Simulation summary

| formula | system | functional | remark | result |
|---|---|---|---|---|
| substitutional F_O defect at the (010) 180° domain wall of Pca2_1 Hf0.5Zr0.5O2 | X2^- mode keeps its sign across the DW, polar layers unshifted, [001] layered cation ordering, q = +1, O_3c site at (0.25, 0.75, 0.25) in the nonpolar reference cell, 1 defect/53 Å² of DW, DW motion by O shifts inside the cation tetrahedra | LDA on r2SCAN+rVV10 geometries | not checked against measurements; uncorrected for its images' field, which can attract the wall | barrier for the wall to step through the defect (easier direction) 0.128 eV; barrier for the wall to step through the defect (harder direction) 0.162 eV; highest overall climb for the wall to pass the defect (easier direction) 0.146 eV; highest overall climb for the wall to pass the defect (harder direction) 0.162 eV |
| otherwise H-covered Si(110) | band of the Si-H stretch of SiH2 bonded to C and Si (2 modes per cell) at the reacting site after the step SiH3CH3(g) → SiH2CH3* + H* (at two bonded surface atoms (bare Si and bare Si)), 1.3 nm² cell | PBEsol | not checked against measurements; the product may have lower forms; rough, from few k-points | infrared intensity (per cell, summed over both in-plane directions) 320 km/mol |
| amorphous In-Ga oxide (In:Ga = 2:1) | In atom (bonded to 6 O; 3.98 Å from the defect) at interstitial H (charge -1; as a hydroxyl; nearest metals Ga at 2.4 Å, In at 2.4 Å, Ga at 2.4 Å, In at 2.7 Å and Ga at 2.7 Å) | r²SCAN | not checked against measurements; a learned potential made the glass; the structure isn't a minimum in HSE06; metals trap two of the electrons, and in HSE06 such forms are almost never as stable as charge +1; without the cell's charged background, about 0.2 eV higher per unit of positive charge; with the core hole its sign may differ | initial-state In 1s binding-energy shift (relative to its element's mean in the defect-free film) -0.06 eV; initial-state In 1s binding-energy shift (relative to the same atom without the defect) -0.03 eV |
| the gas-phase dissociation C5F10O⁻ → CF3C(O)C(CF3)2⁻ + F | parent molecule: perfluoro(3-methyl-2-butanone) | ωB97M-V//ωB97X-D3(BJ) | not checked against measurements | dissociation energy at 0 K 1.87 eV |
| OH-terminated amorphous Al2O3 (7.2 OH nm⁻²) | reaction MoCl5 → MoCl4* + Cl* at a full inhibitor layer of pivalic acid (bound by tBuCOOH + OH* → C5H9O2* + H2O; 3.6 per nm²), less one molecule per cell,, 1.11 nm² surface unit cell, gas-phase pressure of 10 Pa | transition-state theory on HSE06-D3(BJ)//r2SCAN+rVV10 | not checked against measurements; from a constrained structure, not a true saddle; one patch of a glass that a learned potential made; the constraint may raise the top; the slab has a lower form; with estimated vibrations | Arrhenius activation energy of the reaction from the adsorbed state (400 °C) 0.75 eV; log10 of the rate constant of the reaction from the adsorbed state in s⁻¹ (400 °C) 4.7; log10 of the reaction probability per collision (400 °C) -5.8 |
| m-phase HfO2(001) on an amorphous SiO2 layer | O atom (bonded to 2 Si at 1.63 to 1.64 Å with an angle of 134°; 5.4 Å from the defect's centre; 3.6 Å into the amorphous SiO2 from the interface) at an O vacancy (charge 0; 0.5 Å into the monoclinic HfO2 from the interface) in a stack | HSE06 ΔSCF | atoms' shifts narrowly missed their lab check; one small model of the interface | core-level O 1s binding-energy shift (relative to the same atom without the defect) -0.26 eV |
| non-crystalline In–Ga–Zn oxide with [In]:[Ga]:[Zn] = 10:1:1 | O atom (bonded to 2 In and 1 Ga at 1.83 to 2.15 Å), quenched structure 2, no defects | HSE06 on r2SCAN geometries | such values missed their lab check; a learned potential made the glass | quadrupole coupling C_Q of ¹⁷O 5.80 MHz |
| wurtzite GaN with Mg on 25% of the cation sites and Hf on 25% of the cation sites | stress-free, one quasi-random Ga24Mg12Hf12N48 cell, lowest unconstrained path found for polarization reversal in 48 formula units | HSE06 on r2SCAN+rVV10 geometries | - | calculated band gap (at the transition state) 2.78 eV |